{"formula": "trigonal TaHfSi2C4", "sg": "P3m1, #156", "xc": "r2SCAN+rVV10", "density of electronic states g(E) within roughly 0.2 eV on either side of the Fermi level [states/eV per atom]": 0.363}
{"formula": "1T-platinum ditelluride", "case": "+0.75% shear strain between [1-100] and [11-20]", "xc": "hybrid DFT (HSE06)", "density of electronic states g(E) within roughly 0.2 eV on either side of the Fermi level [states/eV per atom]": 0.311, "average electron speed at the Fermi level [10⁵ m/s]": 5.386, "strain energy [meV per atom]": 0.250, "shearing stress [GPa]": 0.425}
{"formula": "Ti2ZnGa", "sg": "P4/mmm", "xc": "AM05", "density of electronic states g(E) within roughly 0.2 eV on either side of the Fermi level [states/eV per atom]": 0.909, "average electron speed at the Fermi level [10⁵ m/s]": 2.981}
{"formula": "tetragonal V2Ru3Cu intermetallic", "sg": "P4/mmm, #123", "xc": "hybrid DFT (HSE06)", "density of electronic states g(E) within roughly 0.2 eV on either side of the Fermi level [states/eV per atom]": 0.261, "shear modulus (VRH average) [GPa]": 124.9, "isotropic Young's modulus in the Voigt–Reuss–Hill (VRH) scheme [GPa]": 322.6, "C11 [GPa]": 452.1, "C12 [GPa]": 206.8, "C13 [GPa]": 166.9}
{"formula": "trigonal MgYAlPb2 intermetallic", "sg": "P3m1, #156", "xc": "WC", "density of electronic states g(E) within roughly 0.2 eV on either side of the Fermi level [states/eV per atom]": 0.214}
{"formula": "cubic Sc2IrCu intermetallic", "sg": "Fm-3m, #225", "case": "+1.6% biaxial strain in the (110) plane", "xc": "hybrid DFT (HSE06)", "density of electronic states g(E) within roughly 0.2 eV on either side of the Fermi level [states/eV per atom]": 0.447, "average electron speed at the Fermi level [10⁵ m/s]": 5.677, "strain energy [meV per atom]": 5.178, "half-trace of the in-plane stress tensor (compression negative) [GPa]": 2.904}
{"formula": "Sr2O5I", "sg": "C2", "xc": "vdW-DF3-opt1", "density of electronic states g(E) within roughly 0.2 eV on either side of the Fermi level [states/eV per atom]": 0.399}
{"formula": "Heusler TaRu2Al", "sg": "Fm-3m", "xc": "SOGGA11", "density of electronic states g(E) within roughly 0.2 eV on either side of the Fermi level [states/eV per atom]": 0.020}
{"formula": "trigonal Ga3NPSb", "sg": "P3m1, #156", "case": "at 8 GPa", "xc": "DFT (LDA)", "remark": "doubtful", "density of electronic states g(E) within roughly 0.2 eV on either side of the Fermi level [states/eV per atom]": 0.215}
{"formula": "LaAlSi", "sg": "P-6m2", "xc": "hybrid DFT (HSE06)", "density of electronic states g(E) within roughly 0.2 eV on either side of the Fermi level [states/eV per atom]": 0.167}
{"formula": "tetragonal Mg3Pt2Au intermetallic", "sg": "P4/mmm, #123", "case": "-0.75% biaxial strain in the (110) plane", "xc": "hybrid DFT (HSE06)", "density of electronic states g(E) within roughly 0.2 eV on either side of the Fermi level [states/eV per atom]": 0.206, "strain energy [meV per atom]": 1.142, "half-trace of the in-plane stress tensor (compression negative) [GPa]": -1.522}
{"formula": "trigonal GaAl3AsBi3", "sg": "P3m1, #156", "case": "on the lattice of GaAl3AsSb3", "xc": "r2SCAN+SOC", "density of electronic states g(E) within roughly 0.2 eV on either side of the Fermi level [states/eV per atom]": 0.054}
{"formula": "rhombohedral yttrium tantalum carbide (YTaC2)", "sg": "R-3m, #166", "xc": "LDA (VWN)", "density of electronic states g(E) within roughly 0.2 eV on either side of the Fermi level [states/eV per atom]": 0.175, "average electron speed at the Fermi level [10⁵ m/s]": 5.111}
{"formula": "cubic TiNb3 intermetallic", "sg": "Fm-3m, #225", "xc": "DFT-PBEsol", "density of electronic states g(E) within roughly 0.2 eV on either side of the Fermi level [states/eV per atom]": 1.732, "average electron speed at the Fermi level [10⁵ m/s]": 4.193, "shear modulus (VRH average) [GPa]": 25.04, "isotropic Young's modulus in the Voigt–Reuss–Hill (VRH) scheme [GPa]": 71.46, "C11 [GPa]": 221.2, "C12 [GPa]": 134.1, "measured": "Ti0.25Nb0.75 (alloy, Im-3m): Young's modulus 104 GPa (298 K, dynamic impact)"}
{"formula": "orthorhombic hafnium vanadium nitride (Hf3VN4)", "sg": "Pmmm, #47", "case": "on the lattice of Hf3TiN4", "xc": "DFT (r2SCAN)", "density of electronic states g(E) within roughly 0.2 eV on either side of the Fermi level [states/eV per atom]": 0.234, "spin polarization near the Fermi level [%]": -14.70, "maximum spin magnetic moment on a single atom [Bohr magnetons]": 1.966}
{"formula": "In4Bi", "sg": "P-3m1", "case": "-0.8% uniaxial strain along [1-100]", "xc": "DFT (LDA)", "density of electronic states g(E) within roughly 0.2 eV on either side of the Fermi level [states/eV per atom]": 0.416, "strain energy [meV per atom]": 0.145, "uniaxial stress (+ tensile, − compressive) [GPa]": -0.195}
{"formula": "hexagonal barium copper germanide (BaCuGe)", "sg": "P-6m2, #187", "xc": "r2SCAN+SOC", "density of electronic states g(E) within roughly 0.2 eV on either side of the Fermi level [states/eV per atom]": 0.770, "average electron speed at the Fermi level [10⁵ m/s]": 3.707}
{"formula": "hexagonal LaIr intermetallic", "sg": "P63/mmc, #194", "xc": "PBEsol+U", "density of electronic states g(E) within roughly 0.2 eV on either side of the Fermi level [states/eV per atom]": 0.351, "average electron speed at the Fermi level [10⁵ m/s]": 4.993}
{"formula": "orthorhombic bismuth copper oxide (BiCuO4)", "sg": "Cmmm, #65", "xc": "HISS", "remark": "doubtful: it relaxed to a cell whose proportions differ from the given one's by over 8%", "density of electronic states g(E) within roughly 0.2 eV on either side of the Fermi level [states/eV per atom]": 0.147}
{"formula": "CaIn3Al", "sg": "I4mm", "case": "at 2 GPa", "xc": "PBEsol+D3(BJ)", "density of electronic states g(E) within roughly 0.2 eV on either side of the Fermi level [states/eV per atom]": 0.269}
{"formula": "monoclinic SnCuSeS2", "sg": "C2/m, #12", "xc": "DFT (r2SCAN)", "density of electronic states g(E) within roughly 0.2 eV on either side of the Fermi level [states/eV per atom]": 0.447}
{"formula": "Ca2Cu2AsSb", "sg": "P-6m2", "case": "+2.4% biaxial strain in the (10-10) plane", "xc": "MS-PBEl", "density of electronic states g(E) within roughly 0.2 eV on either side of the Fermi level [states/eV per atom]": 0.188, "strain energy [meV per atom]": 7.057, "half-trace of the in-plane stress tensor (compression negative) [GPa]": 2.568}
{"formula": "hexagonal LaAg3Zn2 intermetallic", "sg": "P6/mmm, #191", "xc": "hybrid DFT (HSE06)", "density of electronic states g(E) within roughly 0.2 eV on either side of the Fermi level [states/eV per atom]": 0.488}
{"formula": "tetragonal nickel tin antimonide (Ni5SnSb)", "sg": "P4/mmm, #123", "xc": "vdW-DF3-opt1", "density of electronic states g(E) within roughly 0.2 eV on either side of the Fermi level [states/eV per atom]": 0.520}